compound	space group	case	functional	result
La2N	P4/mmm	on the lattice of La2O	GGA-PBEsol	average nearest-neighbour interatomic distance 2.539 angstrom; average distance from the N site to its 6 nearest neighbors 2.547 angstrom
D022 Al3Ta	-	+2% biaxial (001) strain at constant perpendicular cell length	r²SCAN	average nearest-neighbour interatomic distance 2.767 angstrom; shortest Al–neighbor distance in the first coordination shell 2.767 angstrom; distance from Al to its farthest first-shell neighbor 2.889 angstrom
SnCaAs2O8	No. 12	in the CaSnP2O8 lattice	HSE	average nearest-neighbour interatomic distance 1.746 angstrom; average distance from the As site to its 4 nearest neighbors 1.672 angstrom
Ga4Ti2Lu	No. 139	+3.6% [001] uniaxial strain, lateral dimensions fixed	r²SCAN	average nearest-neighbour interatomic distance 2.694 angstrom; shortest Ga–neighbor distance in the first coordination shell 2.609 angstrom; distance from Ga to its farthest first-shell neighbor 2.993 angstrom
SrHe2TiF6	Fm-3m	on the lattice of CaHe2TiF6	r²SCAN	average nearest-neighbour interatomic distance 2.100 angstrom; average distance from the Sr site to its 6 nearest neighbors 2.288 angstrom
Ga3AlP2As2	R3m	+3% biaxial strain in the (11-20) plane, other dimensions held	r²SCAN	average nearest-neighbour interatomic distance 2.438 angstrom; shortest Al–neighbor distance in the first coordination shell 2.427 angstrom; distance from Al to its farthest first-shell neighbor 2.482 angstrom
CaZnAgIn	F-43m	on the lattice of CaAuAgIn	r²SCAN	average nearest-neighbour interatomic distance 3.023 angstrom; average distance from the Zn site to its 8 nearest neighbors 3.023 angstrom
ZnAg2SiS4	No. 7	-3% [001] uniaxial strain, lateral dimensions fixed	HSE	average nearest-neighbour interatomic distance 2.248 angstrom; shortest Ag–neighbor distance in the first coordination shell 2.507 angstrom; distance from Ag to its farthest first-shell neighbor 2.583 angstrom